DFT results

IrCuB [Fdd2, #43], r2SCAN structure, axes c < a < b by LAK → ballistic conductance per area (across the (001) plane) 0.202 ×10¹⁵ S/m², ballistic conductance per area (across the (100) plane) 0.155 ×10¹⁵ S/m², ballistic conductance per area (across the (010) plane) 0.176 ×10¹⁵ S/m², ballistic conductance per area (across the (110) plane) 0.175 ×10¹⁵ S/m², ballistic conductance per area (across the (101) plane) 0.193 ×10¹⁵ S/m², ballistic conductance per area (across the (011) plane) 0.200 ×10¹⁵ S/m²
ruthenium aluminide [Pm-3m, #221], Au diffusion via vacancies, on Ru's site, paired with a vacancy of Ru by optB86b-vdW on r²SCAN geometries (remark: not checked against measurements) → solute-vacancy binding energy (positive if they attract) 0.18 eV
further Si atom added to Rh(111) with an existing Si coverage of 9.9 atoms nm⁻², 1.01 nm² cell by RPBE//rev-vdW-DF2 (remark: the same calculation in rev-vdW-DF2 missed its lab check on clean surfaces) → formation energy (against SiH4(g) and H2(g)) -0.34 eV, change in adsorption energy from the clean surface (positive if weaker) 0.71 eV
CO on GaN(0001) terminated by a 3:1 mix of OH and H2O on the top Ga atoms, coverage 0.95 per nm², intact by ωB97M-V//r²SCAN+rVV10 (remark: not checked against measurements; the slab has an unscreened polarization field; the surface is metastable, as it has a lower form; at best metastable, as a reacted form is lower in r2SCAN+rVV10) → adsorption energy (negative if bound) -0.17 eV
Si(100)-(2×1):H with one H bonded to each Si of every dimer, band of the antisymmetric Si-Cl stretch of Cl bonded to Si (2 modes per cell) at the reacting site after the step Si-H* + SiCl4 → Si-SiCl3* + HCl, 1.2 nm² cell by GGA-PBEsol (remark: the product may have lower forms) → harmonic wavenumber (intensity-weighted mean) 556 cm-1
amorphous In-Ga-Zn oxide (In:Ga:Zn = 3:2:1), metal atom (of those within 4 Å) whose 1s level changes most at interstitial H (charge +1) by r²SCAN ΔSCF (remark: not checked against measurements; a learned potential made the glass) → scatter (1σ) of the core-level Ga 2p binding-energy shift (over 4 sites where that is Ga) 0.34 eV
the gas-phase dissociative electron attachment e⁻ + Ti(OMe)2 → Ti(OMe)⁻ + OCH3 by PBE0-D3(BJ)//ωB97X-D3(BJ) (remark: not checked against measurements) → thermochemical threshold energy at 0 K 4.16 eV
a-SiO2 (4.1 OH/nm²), MoCl5 adsorbed, 1.45 nm² cell by HSE06-D3(BJ)//r²SCAN+rVV10 (remark: not checked against measurements; one patch of a glass that a learned potential made; the slab has a lower form) → molecular adsorption energy (negative if bound) -1.15 eV
gaseous Co(CO)2, name: dicarbonylcobalt by r²SCAN-D4//ωB97X-D3(BJ) → vertical ionization energy 7.37 eV, adiabatic ionization energy 7.34 eV
the reaction CCHC* → CHC* + C* on Ru(0001) precovered with 3.9 O per nm², 1.02 nm² cell by RPBE//rev-vdW-DF2 (remark: the barrier may be too high, as the path starts above the reactants' lowest state) → activation barrier from the adsorbed reactant 1.34 eV, reverse activation barrier from the separately adsorbed products 0.83 eV, energy of the transition state less that on the clean surface, both relative to the gas 1.00 eV
monoclinic hafnia [P21/c, #14], C_O–Ta_Hf pair, charge -2, at a 4-fold site of O, C1 symmetry, local vibrational mode: the only one by r²SCAN (remark: may lie within the host's longitudinal optical band) → share of the mode's kinetic energy (on the defect's C) 0.78, share of the mode's kinetic energy (on an O 2.68 Å from the defect's C) 0.02
bare (100) face of TiN, tricarbonyl(trimethylenemethane)ruthenium adsorbed on a full inhibitor layer of trimethoxy(propyl)silane (bound by Si(nPr)(OMe)3 → SiC5H13O2* + CH3O*; 1.7 per nm²), less one molecule per cell,, 1.78 nm² cell by r²SCAN+rVV10 → shortest distance from the molecule's O to the surface's Ti 2.14 Å, shortest distance from the molecule's C to the surface's Ti 2.14 Å, height of the precursor's Ru above the undisturbed layer's top heavy atom -1.1 Å, net Bader charge of the adsorbed molecule -1.21 e